Calculated properties

crystal; case; method; remark; result
Pca2_1 Hf0.5Zr0.5O2 (010) slab in vacuum (6 cation layers); polar axis c, Hf and Zr in alternate planes, 2×1 cell, bare, doped with 1 Ge for Hf per 53 Å² cell, dopants in the second cation layer; one-shot HSE06 on r²SCAN+rVV10 orbitals and geometries; "not checked against measurements; the k-mesh can miss a band edge"; "ionization energy (IE) on the side nearer the dopant atoms 9.00 eV; IE (face away from the dopants) 8.84 eV; dopant-side electron affinity 3.88 eV; depth of the conduction band minimum below the vacuum level of the far face 3.72 eV; computed VBM–CBM gap (counting any surface states) 5.1 eV"
anatase TiO2 (110) (bulk I41/amd, free-standing slab, 12 cation layers); with 3 adsorbed H2O per face in a 25 Å² surface unit cell; r²SCAN+rVV10; "the same calculation in HSE06 missed its lab check; some molecules are loosely bound and turn easily; sensitive to the arrangement of H; the k-mesh can miss a band edge"; "ionization energy (IE) from the bulk VBM to the higher of the two faces' vacuum levels 6.17 eV; IP (bulk VBM, lower-vacuum-level side) 6.12 eV"
a free-standing (201) film of 8 cation layers cut from antipolar orthorhombic (Pbca) ZrO2; indexed on a 10.1 × 5.3 × 5.1 Å cell, with 6 H2O taken up on each face per 75 Å² cell; one-shot HSE06 on r²SCAN+rVV10 orbitals and geometries; "not checked against measurements; some molecules are loosely bound and turn easily; sensitive to the arrangement of H; the k-mesh can miss a band edge"; "IP (average of both sides) 7.76 eV; E_vac − E_CBM averaged over both faces 2.25 eV; computed VBM–CBM gap (counting any surface states) 5.5 eV"
a free-standing (111) film of 6 cation layers cut from polar orthorhombic (Pca21) Hf0.5Zr0.5O2; polar axis c, Hf and Zr in alternate planes, 1×2 cell, with 2 × (OH⁻ added on the positive face and H⁺ added on the negative face), doped with 2 Y for Hf and 1 O vacancy per 91 Å² cell, dopants in the outermost cation layer at the polarization's negative face; one-shot HSE06 on r²SCAN+rVV10 orbitals and geometries; "not checked against measurements; includes a lasting rearrangement of the host; sensitive to the arrangement of H; the k-mesh can miss a band edge"; "surface ionization energy at the positive end of the polarization 7.35 eV; IE of the P⁻ face 6.19 eV; electron affinity χ of the positively poled surface 2.19 eV; E_vac − E_CBM at the negative polar face 1.03 eV; computed VBM–CBM gap (counting any surface states) 5.2 eV"
freestanding rutile-type GeO2 (P42/mnm) nanosheet with (110) faces and a thickness of 4 cation layers; 2×1, N-substituted faces, 1 × (2 N in place of 3 O) on each side per 36 Å² cell; r²SCAN+rVV10; "not checked against measurements; the k-mesh can miss a band edge"; "IP (average of both sides) 6.86 eV; E_vac − E_CBM averaged over both faces 5.89 eV; computed VBM–CBM gap (counting any surface states) 1.0 eV"
m-ZrO2 (111) slab in vacuum (P21/c, 6 cation layers); 2 substitutional La (surface-layer Zr site) and 1 V_O per 49 Å² supercell, clean slab; r²SCAN+rVV10; "not checked against measurements; the k-mesh can miss a band edge"; "ionization energy (IE) on the side nearer the dopant atoms 6.41 eV; IE (face away from the dopants) 6.94 eV; dopant-side electron affinity 2.34 eV; depth of the conduction band minimum below the vacuum level of the far face 2.87 eV; computed VBM–CBM gap (counting any surface states) 4.1 eV"
Pca2_1 Hf0.5Zr0.5O2 (001) slab in vacuum (4 cation layers); P along c, Hf and Zr ordered on alternate planes, 1×2 in-plane supercell, transfer of 1 O²⁻ per 53 Å² from the negative side to the positive side; r²SCAN+rVV10; "not checked against measurements; it may have no barrier to the lower form; only metastable; the k-mesh can miss a band edge"; "surface ionization energy at the positive end of the polarization 7.05 eV; electron affinity χ of the positively poled surface 3.57 eV; E_vac − E_CBM at the negative polar face 3.84 eV"
m-ZrO2 (-111) slab in vacuum (P21/c, 6 cation layers); 2 substitutional Lu (surface-layer Zr site) and 1 V_O per 44 Å² supercell, clean slab; one-shot HSE06 on r²SCAN+rVV10 orbitals and geometries; "not checked against measurements; the k-mesh can miss a band edge; 4f levels left out"; "ionization energy (IE) on the side nearer the dopant atoms 6.81 eV; IE (face away from the dopants) 7.59 eV; dopant-side electron affinity 1.72 eV; depth of the conduction band minimum below the vacuum level of the far face 2.50 eV; computed VBM–CBM gap (counting any surface states) 5.1 eV"
m-ZrO2 (001) slab in vacuum (P21/c, 6 cation layers); p(2×1), clean surfaces, 1 Al on Zr sites plus 1 H interstitial per 54 Å², dopants one cation layer below the surface; one-shot HSE06 on r²SCAN+rVV10 orbitals and geometries; "not checked against measurements; the k-mesh can miss a band edge"; "ionization energy (IE) on the side nearer the dopant atoms 8.75 eV; IE (face away from the dopants) 8.86 eV; dopant-side electron affinity 3.19 eV; depth of the conduction band minimum below the vacuum level of the far face 3.31 eV; computed VBM–CBM gap (counting any surface states) 5.5 eV"
unsupported (100) thin film of β-phase (C2/m) Ga2O3 with a thickness of 6 cation layers; indexed on a 12.2 × 3.0 × 5.8 Å cell, 2×1 cell, bare, doped with 1 Si for Ga and 1 N for O per 35 Å² cell, dopants in the middle layers; r²SCAN+rVV10; "not checked against measurements; the k-mesh can miss a band edge"; "E_vac − E_VBM at the surface with the higher E_vac 7.20 eV; IE (lower-E_vac face) 6.51 eV; electron affinity χ on the side with the higher vacuum level 4.99 eV; electron affinity relative to the lower of the film's two vacuum levels 4.30 eV; computed VBM–CBM gap (counting any surface states) 2.2 eV"
a free-standing (101) film of 6 cation layers cut from anatase (I41/amd) TiO2; 2×1 cell, bare, doped with 1 Ta for Ti and 1 N for O per 39 Å² cell, dopants in the second cation layer; one-shot HSE06 on r²SCAN+rVV10 orbitals and geometries; "not checked against measurements; the k-mesh can miss a band edge"; "ionization energy (IE) on the side nearer the dopant atoms 8.24 eV; IE (face away from the dopants) 7.96 eV"
T-phase (P42/nmc) HfO2 (101) film with 6 layers of metal ions and vacuum on both sides; indexed on a 3.6 × 3.6 × 5.2 Å cell, with 2 H2O taken up on each face, doped with 1 Ti for Hf per 45 Å² cell, dopants in the middle layers; one-shot HSE06 on r²SCAN+rVV10 orbitals and geometries; "not checked against measurements; sensitive to the arrangement of H; the k-mesh can miss a band edge"; "IE at the face with the higher vacuum level in the undoped film 7.45 eV; IE at the face with the lower vacuum level in the undoped film 7.72 eV; EA at the face with the higher vacuum level prior to doping 2.59 eV; electron affinity at the face with the lower pre-doping vacuum level 2.86 eV; computed VBM–CBM gap (counting any surface states) 4.9 eV"
freestanding rutile-type SnO2 (P42/mnm) nanosheet with (110) faces and a thickness of 6 cation layers; 2×1 in-plane supercell, bare slab, 2 In replacing Sn plus 1 O vacancy in a 43 Å² cell, dopants in the film's middle layers; one-shot HSE06 on r²SCAN+rVV10 orbitals and geometries; "not checked against measurements; the k-mesh can miss a band edge"; "IP (average of both sides) 8.64 eV; E_vac − E_CBM averaged over both faces 6.43 eV; computed VBM–CBM gap (counting any surface states) 2.2 eV"
a free-standing (001) film of 6 cation layers cut from polar orthorhombic (Pca21) Hf0.5Zr0.5O2; polar axis c, Hf and Zr in alternate planes, 1×2 cell, with 2 × (OH⁻ added on the positive face and H⁺ added on the negative face), doped with 1 Ta for Hf and 1 N for O per 53 Å² cell, dopants in the outermost cation layer at the polarization's positive face; one-shot HSE06 on r²SCAN+rVV10 orbitals and geometries; "not checked against measurements; includes a lasting rearrangement of the host; sensitive to the arrangement of H; the k-mesh can miss a band edge"; "surface ionization energy at the positive end of the polarization 7.20 eV; IE of the P⁻ face 6.68 eV; electron affinity χ of the positively poled surface 2.05 eV; E_vac − E_CBM at the negative polar face 1.53 eV; computed VBM–CBM gap (counting any surface states) 5.2 eV"
a free-standing (10-10) film of 9 cation layers cut from α (corundum, R-3c) Ga2O3; indexed on a 5.0 × 5.0 × 13.4 Å cell, bare; one-shot HSE06 on r²SCAN+rVV10 orbitals and geometries; "not checked against measurements; the k-mesh can miss a band edge"; "IP (average of both sides) 7.97 eV; E_vac − E_CBM averaged over both faces 4.33 eV; computed VBM–CBM gap (counting any surface states) 3.6 eV"